formula & system & method & remark & (0/-1) charge transition level above the Si VBM [eV] \\
\hline
Si dangling bond (backed by three Si) near the interface of SiO2 on Si(001) under 1.5% biaxial compression & 0.9 Å on the silicon side of interface no. 2 & TASK & one site in one model; the same calculation in HSE06 failed its lab check & 0.62 \\